DFT results

compound & symmetry & case & functional & RPBE band gap [eV] & measured \\
\hline
WAl12 & Im-3, #204 & compare: mixture & RPBE & 0.00 & - \\
La3Mg3Ni2Au & P-62m, #189 & compare: mixture & RPBE & 0.00 & - \\
orthorhombic Ni2Si & - & compare: mixture & RPBE & 0.00 & band gap 0 eV (metallic, no gap) \\
GdPt & Pnma, #62 & compare: elements & RPBE & 0.00 & - \\
BaAl3 & Cmcm & compare: mixture & RPBE & 0.00 & - \\
HfVCrGa4 & P4/nmm, #129 & compare: elements & RPBE & 0.00 & - \\